DFT results

transition-state theory on r2SCAN+rVV10 (no better than guessing on published processes) gives the initial uptake of bis(ethylcyclopentadienyl)ruthenium after the inhibitor chlorotrimethylsilane (100 Pa; a layer with a one-molecule gap in each cell wherever it stays) on bare Ru(0001) versus amorphous Si3N4 with 4.3 NH2 and 4.3 NH per nm² (precursor at 10 Pa) (remark: this method missed its lab check on sticking probabilities; first steps on ideal surfaces, not a film's selectivity; one patch of a glass that a learned potential made; the slab has a lower form; this approach missed its lab check on selectivity; uptake on Ru(0001) may be too high; uptake on Si3N4 is rough) a base-10 logarithm of the uptake rate on Ru(0001) relative to Si3N4 at 150 °C of 24.2, a base-10 logarithm of the uptake rate on Ru(0001) relative to Si3N4 at 250 °C of 20.6 and a base-10 logarithm of the uptake rate on Ru(0001) relative to Si3N4 at 350 °C of 18.1.
B2GP-PLYP-D3(BJ)//ωB97X-D3(BJ) predicts that the reaction Hf(NH2)(g) → Hf(g) + NH2(g) (remark: not checked against measurements; an atom's spin-orbit lowering may be too small) has a BDE at 0 K of 4.43 eV.
LC-ωPBE-D3(BJ)/SMD//B3LYP-D4 with no outer waters and a literature proton hydration energy predicts that the reaction [Pt(OH)3(H2O)]⁻(aq) ⇌ [Pt(OH)4]²⁻(aq) + H⁺(aq) (remark: the same calculation in ωB97M-V/SMD missed its lab check; the method's mean absolute error on like measurements is 4.1 log units) has an acid ionization constant (pK_a) at 25 °C of 13.3.
r2SCAN predicts that interstitial C in beta-Si3N4 (net spin 1 μB at charge +1 and 2 μB at charge 0, in a metastable form at charge +1) (remark: a lower electronic state was found; such values missed their lab check) has a Franck–Condon relaxation energy in charge state 0 after a vertical transition from charge state +1 of 2.68 eV.
rev-vdW-DF2 gives *Ta(NH3)Cl2 → *Ta(HCl)(NH2)Cl on ε-TaN(10-11) (N-terminated) (remark: further bonds break past the saddle) a N–H distance in the transition state, breaking bond of 1.79 angstrom, a Cl···H distance in the TS geometry (bond making) of 1.38 angstrom, a magnitude of the imaginary frequency at the transition state in the rigid-slab approximation of 297 1/cm, a net QTAIM charge on the adsorbate in the transition state of 0.37 e and a zero-point energy contribution to the forward activation barrier of -0.18 eV.
scalar-relativistic r2SCAN predicts that an isolated pair of neutral Cr and Ag atoms (lowest electronic state found, spin-unrestricted) has a number of spin-up minus spin-down electrons with the atoms 1.3 Å apart of 5, a number of spin-up minus spin-down electrons with the atoms 1.4 Å apart of 5, a number of spin-up minus spin-down electrons with the atoms 1.5 Å apart of 5, a number of spin-up minus spin-down electrons with the atoms 1.6 Å apart of 5, a number of spin-up minus spin-down electrons with the atoms 1.8 Å apart of 5 and a number of spin-up minus spin-down electrons with the atoms 2 Å apart of 5.
harmonic transition-state theory on r2SCAN+rVV10//rev-vdW-DF2 gives the surface reaction IrHCl2(ads) + H(ads) → IrCl2(ads) + H2(ads) on Ir(111) (remark: the same calculation in rev-vdW-DF2 missed its lab check on barriers; only an estimate, as no saddle converged) a 200 °C forward rate constant per site at unit coverages, log10(k/s⁻¹) of -1.8, a 300 °C forward rate constant per site at unit coverages, log10(k/s⁻¹) of 1.3 and a 400 °C forward rate constant per site at unit coverages, log10(k/s⁻¹) of 3.5.
r2SCAN+rVV10//rev-vdW-DF2 predicts that dissociation of adsorbed Si3H8 into adsorbed SiH3SiHSiH3 and an adsorbed H atom on Si-terminated PtSi(011) (axes b < a < c) (remark: not checked against measurements) has a reaction energy for separately adsorbed reactants and products of -1.77 eV.
transition-state theory on HSE06-D3(BJ)//r2SCAN+rVV10 predicts that the reaction O-H* + TiBr4 → O-TiBr3* + HBr (first ligand exchange) on α-cristobalite SiO2(101) surface with 4.9 single silanol groups/nm² (1.63 nm² cell) (remark: r2SCAN+rVV10 missed its lab check on barriers) has a log10 of the first-order rate constant in s⁻¹ for barrier crossing from the adsorbed state at 300 °C of 7.2 and a log10 of the first-order rate constant in s⁻¹ for barrier crossing from the adsorbed state at 400 °C of 7.9.
PBEsol predicts that perovskite (SrTiO3)_4 containing 3 substitutional Ba at Sr positions (lowest arrangement found, (111) film at +2% biaxial strain, space group Pm, pseudocubic axes a ≤ b ≤ c) (remark: not checked against measurements; for one orientation of the dopants; the cell is polar, so this may be a frozen ferroelectric's response; omits the quantum motion that keeps real SrTiO3 non-polar; includes local shifts around the defects) has an ionic dipole moment per unit volume from formal charges of 28.3 μC/cm².
rev-vdW-DF2 predicts that SiCl4 on the TiN(111) surface with a full monolayer of O substituting for the next N layer (coverage 1.08 per nm², intact) (remark: not checked against measurements; an idealized termination) has an adsorption energy E_ads (negative = exothermic) of -0.36 eV.
r2SCAN predicts that Na on the Ga site in GaAs has a minimum Na–As interatomic distance in charge state -1 of 2.60 angstrom, a sodium displacement from the lattice site in the -1 charge state of 0.67 angstrom, a minimum Na–As interatomic distance in charge state -2 of 2.55 angstrom and a sodium displacement from the lattice site in the -2 charge state of 0.08 angstrom.
transition-state theory on optB88-vdW//r2SCAN+rVV10 gives the reaction Si(nBu)(OH)3 → Si(nBu)(OH)2* + OH* (Si(nBu)(OH)3 = butyltrihydroxysilane) on clean W(110) surface (1.13 nm² cell, gas at 10 Pa) (remark: r2SCAN+rVV10 missed its lab check on sticking probabilities; the adsorbed molecule has a nearly broken bond) an Arrhenius activation energy Ea with the adsorbed state as initial state, T = 250 °C of 0.15 eV, a log k (base 10, k in s⁻¹) for the surface reaction from the adsorbed state at 250 °C of 12.0 and a log10 of the forward turnover frequency in s⁻¹ at 250 °C, neglecting the reverse reaction of 4.3.
r2SCAN+rVV10//rev-vdW-DF2 gives the reaction MoCl4(g) + 4/3 Si3H8(g) → MoSi2(s) + 2 SiCl2(g) + 16/3 H2(g) (remark: this method missed its lab check, putting depositions too far uphill) a reaction energy from total electronic energies of -1.09 eV, a free energy of reaction, ΔGr, at 200 °C and a partial pressure of 1 bar for each gas of -3.87 eV, a free energy of reaction, ΔGr, at 300 °C and a partial pressure of 1 bar for each gas of -4.38 eV and a free energy of reaction, ΔGr, at 400 °C and a partial pressure of 1 bar for each gas of -4.90 eV.
r2SCAN+rVV10 predicts that the reaction GeH2(g) + H* → GeH3* (insertion in a surface bond) at a surface Ge atom next to Ge on Si(001)-2x1:H (2.36 nm² cell) (remark: not checked against measurements) has an Ea (relative to the adsorbed state) of 0.11 eV, a transition-state energy relative to the separated reactants of -0.97 eV, a barrier for the back reaction out of an intermediate of 1.43 eV and a maximum uphill energy along the reaction pathway, from any state to any later one of 0.11 eV.
RPBE//rev-vdW-DF2 gives the reaction SiHCl* → SiCl* + H* on Si-terminated ZrSi2(021) (axes c < a < b) (remark: the barrier may be too low, as DFT didn't follow the whole path) an ETS − EIS, with the adsorbed reactant as initial state of 0.17 eV.